Calculated properties

initially clean wurtzite ZnO(10$\bar{1}$0) surface after adsorption of 3.0 HBr molecules per nm², reaction HBr(g) → HBr(surface, split or whole), 1.34 nm^2 surface supercell; RPBE//r2SCAN+rVV10 (remark: not checked against measurements); mean reaction energy (from zero up to this coverage) -1.91 eV; mean reaction energy (from 1.5 per nm² up to this coverage) -1.90 eV
amorphous HfO$_2$ with 6.7 OH/nm², reaction O-H* + MoO2Cl2 → O-MoO2Cl* + HCl at a full inhibitor layer of butylphosphonic acid (bound by BuPO3H2 + OH* → PC4H10O3* + H2O; 3.3 per nm²), simulation cell cross-section 1.19 nm²; optB88-vdW//r2SCAN+rVV10 (remark: not checked against measurements; one patch of a glass that a learned potential made); transition-state energy (relative to the separated reactants) 0.10 eV; activation barrier (from the adsorbed state) 0.87 eV; shift of the transition-state energy by the inhibitor (inhibited less uninhibited surface, each at its best site) 1.07 eV; reaction energy (from the separated reactants to the adsorbed products) -0.05 eV; reaction energy (from the separated reactants to the separated products) 0.05 eV
CH$_3$CCH* dissociation to CH$_3$CC* + H* at the (0001) surface of ruthenium; RPBE//rev-vdW-DF2 (remark: not checked against measurements); reaction energy (each species adsorbed separately) -0.08 eV
the aqueous oxidation of the Ge-Si bond of GeH2(SiH3)-SiH3 (a cluster model of SiGe) by HO2⁻, 2 further explicit waters, etchant at 1 mol/L, multistep oxidation; ωB97M-V/C-PCM//B3LYP-D4 (remark: this method missed its lab check); Gibbs energy of the reactant complex relative to the separated reactants (25 °C) 39.6 kJ/mol; Gibbs energy of the intermediate relative to the separated reactants (with the bond whole, 25 °C) 2.8 kJ/mol; Gibbs energy of the second transition state relative to the separated reactants (Ge-O forms, Ge-Si breaks and O-O breaks, 25 °C) 35.5 kJ/mol; Gibbs energy of the product complex relative to the separated reactants (25 °C) -413.3 kJ/mol